First-principles data

1. NH2- and H-passivated Si(100)-2×1 (one of each per dimer, NH2 lining one side of the row and H the other): HSE06 ΔSCF on r2SCAN+rVV10 geometries bulk-like Si 2p3/2 binding energy at about 6 Å depth (vacuum-level reference, calibrated using one measured line) 103.36 eV
2. Ir (iridium) [Fm-3m], under a constant hydrostatic pressure of 8 GPa, in tension along [100], other stresses relaxed, stress and strain counted from the hydrostatic state: DFT-r2SCAN (remark: past the first instability in r2SCAN) spacing of the Ir-Ir neighbours stretched most by the load at 27.5% strain in tension 3.028 Å, spacing of the Ir-Ir neighbours stretched most by the load at 30% strain in tension 3.062 Å, spacing of the Ir-Ir neighbours stretched most by the load at 32.5% strain in tension 3.097 Å
3. Li single atom + V_S(top) in free-standing 1T-PtS2 monolayer: rev-vdW-DF2 on r2SCAN+rVV10 geometries (remark: the same calculation in r2SCAN+rVV10 missed its lab check) −ΔE_ads at the most stable site, relative to the free atom 2.77 eV, energy of the transition state for crossing the sheet, with the free atom as zero -0.82 eV, energy at the most stable site relative to an adatom on the pristine sheet -0.66 eV, energy relative to an adatom on the pristine sheet at the transition state for passing through 1.30 eV
4. vacancy-compensated Sc-doped Pca2₁ HfO2, Sc on 12.5% of cation sites and vacancies on 3.12% of O sites, stress-free, one quasi-random Hf28Sc4O62 cell: r2SCAN+rVV10 mean qB(Sc) 2.12 e, mean qB(Hf) 2.72 e, mean qB(O) -1.37 e
5. adatom of Au on free-standing puckered monolayer SnSe: DFT-HSE06 (remark: such values missed their lab check) (1+/1-) level relative to the valence band maximum 0.98 eV, (1+/1-) level's depth below the conduction band minimum 0.62 eV, charge-state transition energy E(+1/-1) on the absolute vacuum scale -3.80 eV
6. low-density a-InGaZnO4 model with ρ = 4.75 g·cm⁻³, O atom (neighbours Ga at 1.85 Å (which has 4 O), Zn at 1.91 Å (3 O), Ga at 1.92 Å (3 O); 3.11 Å from the defect) at an O vacancy holding two H (charge +1; as H2; the missing O was bonded to 1 Ga and 2 Zn; nearest metals Ga at 1.8 Å, Zn at 2.6 Å, Zn at 2.8 Å, In at 3.1 Å and Ga at 3.7 Å): DFT-r2SCAN (remark: not checked against measurements; a learned potential made the glass; the structure isn't a minimum in HSE06; this form is never the stable one in HSE06) contact hyperfine parameter for O-17 -101 MHz, ¹⁷O hyperfine principal value (smallest in magnitude) -87.0 MHz, ¹⁷O hyperfine coupling Ayy (intermediate-magnitude principal value) -88.0 MHz, oxygen-17 principal hyperfine parameter A of largest magnitude -128 MHz
7. amorphous indium gallium zinc oxide with an atomic ratio of In:Ga:Zn = 3:1:2, O atom (bonded to 3 In and 1 Ga at 1.88 to 2.29 Å), defect-free, quenched sample 5: DFT-r2SCAN (remark: such values missed their lab check; a learned potential made the glass) ¹⁷O quadrupolar coupling constant C_Q 1.80 MHz, ηQ 0.54
8. In-Zn-O in the amorphous phase (In:Zn at. ratio 2:1), O atom (bonded to 3 In and 1 Zn at 1.95 to 2.55 Å), defect-free, quenched sample 2: LAK on r2SCAN geometries (remark: such values missed their lab check; a learned potential made the glass) ¹⁷O quadrupolar coupling constant C_Q 2.38 MHz
9. imidazole adsorbed on W(110), with half a layer of O in threefold hollows (2×1), coverage 0.88 per nm², reacted: split into C3H3N2 (on W) and H (on W), 1 C-H bond opened: r2SCAN+rVV10 (remark: not checked against measurements; other products may be lower) reactive adsorption energy relative to the gas-phase molecule (negative = exothermic) -2.46 eV
10. tetragonal P42/nmc Hf0.5Zr0.5O2 with Ba substituting 6.25% of the cation sites and charge-compensating vacancies on 3.12% of the O sites, clamped to the polar phase's (001) plane at -2% biaxial strain, in its own lowest orientation, one quasi-random Hf15Zr15Ba2O62 cell: DFT (LDA) (remark: the same calculation in r2SCAN+rVV10 missed its lab check; the tetragonal cell is distorted, and is tetragonal only on average) average low-frequency dielectric constant at constant strain 26.6, static dielectric constant ε33 along the film normal (fixed strain, 4-fold axis along the normal) 24.2, lowest principal clamped static permittivity ε^S 23.1, intermediate principal static dielectric constant (strain-clamped) 26.7, highest principal static relative permittivity at constant strain 30.0
11. amorphous In-Ga oxide (In:Ga = 1:1), In atom (with a share of the trapped electrons; neighbours O at 2.09, 2.11, 2.11 and 2.13 Å; nearest metal In at 2.83 Å; 2.08 Å from the defect) at an O vacancy holding one H (charge -1; as H on metal; the missing O was bonded to 2 In and 1 Ga; nearest metals In at 1.8 Å, In at 2.1 Å, Ga at 2.1 Å, In at 3.7 Å and Ga at 3.7 Å): HSE06 on r2SCAN geometries (remark: such values missed their lab check, which had only other elements; a learned potential made the glass; metals trap two of the electrons, and in HSE06 such forms are almost never as stable as charge +1) ¹¹⁵In nuclear quadrupole coupling constant (C_Q) 235 MHz, ηQ 0.58
12. neutral Si atom interacting with a neutral Hg atom in vacuum, lowest electronic state found: scalar-relativistic r2SCAN highest occupied molecular orbital energy at a separation of 0.25 Å -5.24 eV, highest occupied molecular orbital energy at a separation of 0.3 Å -4.04 eV, highest occupied molecular orbital energy at a separation of 0.35 Å -6.65 eV, highest occupied molecular orbital energy at a separation of 0.4 Å -6.93 eV, highest occupied molecular orbital energy at a separation of 0.45 Å -7.40 eV, highest occupied molecular orbital energy at a separation of 0.5 Å -7.77 eV
13. bare W(110) versus amorphous Si3N4 with 4.3 NH2 and 4.3 NH per nm², initial uptake of Mo(C6H6)2 after the inhibitor (dimethylamino)trimethylsilane (100 Pa; a full layer wherever it stays), precursor at 10 Pa: transition-state theory on optB88-vdW//r2SCAN+rVV10 (no better than guessing on published processes) (remark: r2SCAN+rVV10 missed its lab check on sticking probabilities; first steps on ideal surfaces, not a film's selectivity; one patch of a glass that a learned potential made; the limits are for a further step that takes 1 s or no time; the slab has a lower form; this approach missed its lab check on selectivity; uptake on Si3N4 may be too low; uptake on W(110) is rough) lower limit of log10 of the uptake-rate ratio W(110)/Si3N4 at 150 °C -1.3, lower limit of log10 of the uptake-rate ratio W(110)/Si3N4 at 250 °C -0.9, lower limit of log10 of the uptake-rate ratio W(110)/Si3N4 at 350 °C -0.7, upper estimate of log10 of the uptake rate on W(110) relative to Si3N4 at 150 °C 1.3, upper estimate of log10 of the uptake rate on W(110) relative to Si3N4 at 250 °C 1.0, upper estimate of log10 of the uptake rate on W(110) relative to Si3N4 at 350 °C 0.8
14. Nb_Si in the surface plane of C54-TiSi2(111) (Si termination), axes a < b < c, Nb relaxes off the site: r2SCAN+rVV10 on rescaled rev-vdW-DF2 geometries (remark: the same calculation in rev-vdW-DF2 missed its lab check on pure metals; the clean surface is partly reconstructed) substitutional formation energy E_form (Nb supplied by solid niobium, Si removed to solid silicon) 1.46 eV, segregation energy relative to the equivalent site 4.4 Å below the surface (negative if this site is favored) 0.01 eV
15. Al–Cl bond cleavage (Al(Me-amd)Cl* → Al(Me-amd)* + Cl*) on the Al/Ir termination of IrAl(110), Me-amd: N,N'-dimethylacetamidinate: harmonic transition-state theory on RPBE//rev-vdW-DF2 log10 of the rate constant of the forward reaction in s⁻¹ at 200 °C 13.0, log10 of the rate constant of the forward reaction in s⁻¹ at 300 °C 13.1, log10 of the rate constant of the forward reaction in s⁻¹ at 400 °C 13.1, common logarithm of the rate constant of the back reaction in s⁻¹ per site, at 300 °C and unit coverages 7.2
16. Cu (copper) [Fm-3m], suspended 1.15 nm diameter [110]-oriented nanowire, 23 atoms per repeat, 300 K, current along the wire, by projection on atomic spheres: DFT-r2SCAN relative contribution of under-coordinated atoms to the ballistic conductance 63.0 %
17. α-cristobalite SiO2(101) with 4.9 single silanols per nm², reaction O-H* + SiMe3(NC4H8) → O-SiMe3* + pyrrolidine (first ligand exchange), 1.63 nm² cell: r2SCAN+rVV10 (remark: this method missed its lab check on barriers; a higher saddle may lie on the way; a lower path may exist; includes a rearrangement after desorption) max(Ej − Ei) over all states i and later states j of the reaction path, including the desorbed state 0.50 eV
18. gas-phase reaction Mo(iBu)F5 → MoF5 + iBu: PBE0-D3(BJ) bond dissociation enthalpy at 298 K 105.4 kJ/mol, reaction entropy at a temperature of 298 K and a pressure of 1 bar 219 J/(mol K)
19. Co(CO)3(NO) adsorbed on bare Ge(100), with buckled dimers (p(2×2)), coverage 0.78 per nm², intact: HSE06-D3//r2SCAN+rVV10 (remark: the same calculation in r2SCAN+rVV10 missed its lab check) binding energy to the surface (negative if bound) -1.24 eV
20. the gas-phase dissociative electron attachment e⁻ + MoO2S → MoOS + O⁻: ωB97M-V//ωB97X-D3(BJ) (remark: not checked against measurements; unsure, as CCSD(T) disagrees) thermochemical threshold Eth(0 K) 4.14 eV
21. BAs (boron arsenide) [F-43m], Lomer dislocation, Burgers vector 1/2⟨110⟩, line along ⟨110⟩, glide plane (001), core structure: 5/7 ring, dipole array with cores 16 Å apart: DFT-r2SCAN (remark: not checked against measurements; the crystal between the cell's cores is strongly sheared) shortest B-As bond length at the B core 1.97 Å, length of the most extended boron–arsenic bond at the boron core 2.32 Å, B–B bond distance in the B core 1.78 Å
22. perovskite SrTiO3:Zr (1 Zr_Ti per 4 f.u.), (111) film clamped to the lattice of SrRuO3, space group P1, pseudocubic axes a ≤ b ≤ c, single domain at 0 K and fixed strain: DFT-PBEsol (remark: the same calculation in r2SCAN+rVV10 missed its lab check; for one orientation of the dopants; seems to include a switch that may be irreversible; the cell is polar, so this may be a frozen ferroelectric's response; r2SCAN+rVV10 missed a lab check of how strain shifts anatase's soft mode; omits the quantum motion that keeps real SrTiO3 non-polar) induced polarization along the film normal at E = 1 MV/cm (softer bias polarity) 20.89 μC/cm2, capacitive energy density at 1 MV/cm (E ⊥ film plane, softer bias direction) 4.14 J/cm³
23. the gas-phase reaction BH2(CF3) → BH(CF3) + H: CCSD(T)//PBE0-D3(BJ) (remark: not checked against measurements) bond dissociation enthalpy at 298 K 447.6 kJ/mol
24. amorphous indium gallium zinc oxide with an atomic ratio of In:Ga:Zn = 1:3:2, O atom (neighbours Ga at 1.87 Å (which has 5 O), Zn at 1.96 Å (4 O), In at 2.11 Å (5 O); H at 2.25 Å; 2.25 Å from the defect) at interstitial H (charge 0; as H on metal; nearest metals Zn at 1.9 Å, In at 2.2 Å, Ga at 2.2 Å, Ga at 3.1 Å and Ga at 3.3 Å): HSE06 on r2SCAN geometries (remark: a learned potential made the glass; the structure isn't a minimum in HSE06; this form is never the stable one in HSE06) site-projected s spin magnetisation (PAW sphere) 0.005 electrons, p component of the local spin magnetization in the PAW sphere 0.151 electrons
25. zircon-type hafnium silicate, Si-on-Hf antisite, charge +1, spin 1/2, about C1 symmetry, nucleus: Si with 4 O at 1.57 to 1.67 Å, 1.67 Å from the atom with the most spin: DFT-HSE06 (remark: a lower, rearranged state exists; the isotropic part lacks core polarization) ²⁹Si principal hyperfine coupling constant (smallest in magnitude) 27.0 MHz, ²⁹Si A-tensor principal component of second-largest magnitude 29.3 MHz, silicon-29 hyperfine interaction along the principal axis of strongest coupling 29.9 MHz
26. BH2N(C(CH3)(NCH3))(CH3) adsorbed on Ni(111): rev-vdW-DF2 minimum adsorbate–surface B–Ni distance 2.02 Å, minimum adsorbate–surface H–Ni distance 1.67 Å, minimum adsorbate–surface N–Ni distance 1.96 Å, B–H bond length in the adsorbate 1.30 Å, B–N bond length in the adsorbate 1.51 Å, longest nitrogen-carbon bond length in the adsorbate 1.48 Å
27. gaseous IrS2, name: iridium disulfide: PBE0-D3(BJ)//ωB97X-D3(BJ) (remark: not checked against measurements; a ground state's spin is unsure) adiabatic ionisation potential (AIP) for forming the rearranged cation 8.85 eV
28. gas-phase electron-impact dissociative ionization AsO + e⁻ → O⁺ + As + 2e⁻: ωB97M-V//ωB97X-D3(BJ) (remark: not checked against measurements) thermochemical threshold Eth(0 K) 18.64 eV
29. aqueous conversion of [Si(C4H5O6)(OH)3] (tetrahedral, singlet, ligand bound by 1 alcohol O, protonated at alcohol O and carboxyl O ×2) to [Si(C4H4O6)(OH)2] (tetrahedral, singlet, ligand bound by 2 alcohol O, protonated at carboxyl O ×2), balanced by liquid water; ligand, in any protonation state: L-tartrate: LC-ωPBE-D3(BJ)/SMD//B3LYP-D4 with no outer waters (remark: not checked against measurements) standard Gibbs free energy change at 25 °C 6.4 kJ/mol
30. hydrogenated amorphous SiCN with 39 atomic percent hydrogen (simulated as Si36N22C28H54), reaction Si-CH3 + H2S → Si-SH + CH4 of one molecule with one Si-CH3 bond, at one 1.87 Å bond picked as typical, with the attacked Si bonded to 1 H and 3 C, and the leaving C to 3 H and 1 Si at angles of 105°, 113° and 114° to the bond: rev-vdW-DF2 on r2SCAN+rVV10 geometries (remark: not checked against measurements; the glass is a bond-switching model) energy of the unreacted molecule adjacent to the bond vs. the isolated molecule and guest-free glass -0.25 eV
31. beta-ZrF4 (-111), reaction Zr(CO)* + 4 F* → Zr vacancy + ZrF4(CO)(g) at a top Zr atom (originally bonded to 6 F), 1.80 nm² cell: rev-vdW-DF2//r2SCAN+rVV10 (remark: not checked against measurements) etch product desorption energy 1.92 eV
32. the gas-phase dissociation GeF(NH2)3⁺ → Ge(NH2)3⁺ + F: ωB97M-V//ωB97X-D3(BJ) (remark: not checked against measurements) energy change on dissociation at 0 K 2.45 eV